HSE06 gives Mg2NiLi in Fm-3m an energy of formation of -0.10 eV per atom. WC gives HgAuY<sub>4</sub> in #123 (constrained to the Y<sub>4</sub>AuZn lattice) a density of states within about 0.2 eV of the Fermi level of 1.747 states/eV per atom. HSE06 predicts that Mn<sub>2</sub>CuIO<sub>6</sub> in #146 has a net moment of 0.80 μB per atom. BEEF-vdW predicts that CdHg<sub>2</sub>Te<sub>3</sub> in #164 (constrained to the Hg<sub>2</sub>ZnTe<sub>3</sub> lattice) has a density of states within about 0.2 eV of the Fermi level of 0.562 states/eV per atom. MACE-MPA-0 (machine-learned potential) gives IrHfLiSi in #216 a shear modulus (Hill average) of 81.19 GPa, a Young's modulus (Hill average) of 215.6 GPa, an elastic constant C11 of 272.3 GPa, an elastic constant C12 of 176.3 GPa, an elastic constant C44 of 115.5 GPa and a Poisson's ratio (Hill average) of 0.328. PET-OMat-S (machine-learned potential) predicts that GaZnCd<sub>4</sub>N<sub>2</sub> in #187 (constrained to the Co<sub>4</sub>ZnGaN<sub>2</sub> lattice) has an elastic constant C11 of 454.9 GPa, an elastic constant C12 of 611.1 GPa, an elastic constant C13 of 605.2 GPa, an elastic constant C33 of 746.3 GPa and an elastic constant C44 of 187.8 GPa. DD-r²SCANH predicts that PbCdCl<sub>6</sub> in #148 has a calculated band gap of 2.77 eV. GGA-PBEsol gives K2NaP in P63/mmc a bulk modulus of 19 GPa.